With r2SCAN, we obtain for Ru$_\text{Rh}$ in In$_{2}$RhLa (Cmcm, #63) (sublattice concentration 1/8) a lattice constant a of 4.607 Å, a lattice constant b of 10.14 Å, a lattice constant c of 7.954 Å, a mean distance from the doped site to its 7 nearest neighbours of 2.794 Å and a change in volume per atom of -0.009 %.

Calculations on ordered Sc$_{2}$Hf$_{0.5}$Ti$_{0.5}$O$_{5}$ (Cm, #8) with PBEsol yield a calculated widest gap near the Fermi level of 3.308 eV and a calculated gap between filled and empty levels of 3.308 eV.

With r2SCAN, we obtain for a freestanding sheet of OsKOCl$_{4}$ (C2/m, #12) (1-layer-thick film) (remark: doubtful: it includes the strain energy of another functional's geometry) a formation energy of -1.20 eV/atom.

With SevenNet-0 (machine-learned potential), we obtain for neutral Se$_\text{i}$ in ordered PbS$_{0.625}$Se$_{0.375}$ (P$\bar{1}$, #2) (32-atom supercell, referenced to the pure elements) a formation energy of 1.31 eV.

Calculations on Si8Ge5Sn3 (P1) with PBEsol yield a density of states within about 0.4 eV of the Fermi level of 0.126 states/eV per atom.

Calculations on neutral Zr$_\text{Ag}$ in CuAgZr (P$\bar{6}$m2, #187) (36 atoms per supercell) with r2SCAN yield a density of states within about 0.4 eV of the Fermi level of 0.674 states/eV per atom.

With r2SCAN, we obtain for Sc$_\text{Sr}$ (7-fold site) in Pb$_{2}$HgSr$_{4}$ (R$\bar{3}$m, #166) (sublattice concentration 1/16) (remark: doubtful: the moment doesn't fit the electron count, so bands are partly filled on this k-mesh) a net spin moment of the cell of 0.556 μB and a largest spin moment on one atom of 0.146 μB.

With HSE06, we obtain for the (100) surface of SrPtAgGa2 (P4/nmm) (4.4 Å film) (remark: doubtful: it includes the strain energy of another functional's geometry) a surface energy of 0.87 J/m2.

Calculations on the (100) surface of ScSmGe (I4/mmm, #139) (8.6 Å thick) with PBEsol yield a surface energy of 1.14 J/m2.

With PET-OMat-S (machine-learned potential), we obtain for Cl$_\text{S}$ in Sc$_{5}$Sb$_{3}$S (P$\bar{3}$1m, #162) (sublattice concentration 1/6) a substitution energy of 0.81 eV.

Calculations on the (101) surface of Al$_{4}$CuMo (P4/mmm, #123) (13.5 Å thick) with HISS (remark: doubtful: the cells may differ in a second way, such as a distortion that only some of them made, so their differences needn't come from the stated change) yield a density of states within about 0.2 eV of the Fermi level of 0.397 states/eV per atom.

Calculations on a (110) film of Fe4IrAl5 (about 8 Å thick, with Ga for the outermost Al) with HSE06 yield a calculated band gap of 0.00 eV.

Calculations on Ir$_{10}$Ta$_{3}$Hf$_{3}$ (P2/m, #10) with BEEF-vdW (remark: doubtful: it includes the strain energy of another functional's geometry) yield a formation energy of -0.73 eV/atom.

With LDA, we obtain for the (100) surface of YCoGe2 (Cmcm) (8.2 Å film) a calculated band gap of 0.00 eV.

Calculations on the (11-20) surface of Li2TiN2 (P-3m1) (7.6 Å film) with PBEsol yield an ionization potential of 3.72 eV.

Calculations on Sb$_\text{Si}$ in Au$_{2}$BaSiSe$_{4}$ (I222, #23) (sublattice concentration 1/4) with LDA (remark: doubtful: it includes the strain energy of another functional's geometry) yield a substitution energy of 1.76 eV.

Calculations on the (101) surface of ordered TiIn$_{0.8}$Al$_{0.2}$ (P4/mmm, #123) (8.7 Å thick) with r2SCAN yield a surface energy of 1.67 J/m2.

Calculations on neutral V$_\text{Zr}$ in Nb$_{4}$Ta$_{3}$Zr (P4/mmm, #123) (32-atom supercell, referenced to the pure elements) with r2SCAN yield a formation energy of 1.85 eV.

Calculations on C$_\text{O}$ in In$_{2}$Ba$_{4}$O (P2$_{1}$/m, #11) (sublattice concentration 1/4) with SevenNet-l3i5 (machine-learned potential) yield a substitution energy of 6.91 eV.

Calculations on the (100) surface of Cs2CuAuCl6 (I4/mmm) (10.7 Å film) with r2SCAN+SOC yield a surface energy of 0.15 J/m2.

Calculations on the (100) surface of Al$_{5}$Ni$_{2}$Zr (I4/mmm, #139) (10.0 Å thick) with r2SCAN yield a density of states within about 0.2 eV of the Fermi level of 0.408 states/eV per atom.

With HSE06, we obtain for the (110) surface of Bi$_{2}$Ni (Pa$\bar{3}$, #205) (9.2 Å thick) a density of states within about 0.4 eV of the Fermi level of 0.430 states/eV per atom.

With PBEsol, we obtain for CoIr$_{2}$ (C2/m, #12) a magnetic moment of 0.54 μB/atom.

Calculations on the (001) surface of ZrVSe4 (P21) (13.1 Å film) with HSE06 yield a work function of 5.01 eV.

With LDA, we obtain for ordered GaP$_{0.4}$Sb$_{0.6}$ (Imm2, #44) (remark: doubtful: it includes the strain energy of another functional's geometry) a formation energy of -0.20 eV/atom.

With PBEsol, we obtain for neutral V$_\text{Rh}$ in Al$_{4}$RhRu$_{3}$ (I4/mmm, #139) (40 atoms per supercell) a density of states within about 0.4 eV of the Fermi level of 0.607 states/eV per atom.

Calculations on a neutral Mo vacancy in Mo3Cr (Pm-3n) (32-atom cell, Mo-rich) with r2SCAN yield a formation energy of 3.56 eV.

Calculations on ordered Cd$_{0.25}$Hg$_{0.75}$S$_{0.5}$Se$_{0.25}$Te$_{0.25}$ (Amm2, #38) with r2SCAN+D3(BJ) (remark: doubtful: it includes the strain energy of another functional's geometry) yield an energy of mixing from Cd4S2SeTe and Hg4S2SeTe in the Amm2 structure of 10.07 meV/atom.

With TASK, we obtain for the (11-20) surface of YCuSi (P63/mmc) (10.2 Å film) a work function of 3.47 eV.

With SevenNet-0 (machine-learned potential), we obtain for SnLiRbCl$_{6}$ (P312, #149) a volume of 31.2 Å³/atom.

With HISS, we obtain for the (11$\bar{2}$0) surface of Cu$_{2}$Sb$_{3}$ (R$\bar{3}$c, #167) (14.0 Å thick) a calculated band gap of 0.00 eV.

Calculations on neutral V$_\text{P}$ (site 1 of 3) in Al$_{3}$Ga$_{2}$N$_{2}$P$_{3}$ (P1, #1) (30-atom supercell, referenced to the pure elements) with r2SCAN yield a formation energy of 3.29 eV.